Computed values

Q: What does r2SCAN give for a-SiAlON (21.5 at.% Si, 19.1 at.% Al, 35.1 at.% O and 24.4 at.% N) (remark: a learned potential made the glass)?
A: The ε_s is 7.182.

Task: estimate the r2SCAN result for amorphous Ga44In28Zn17Sn11 oxide (remark: a learned potential made the glass).
Answer: ε_s 13.661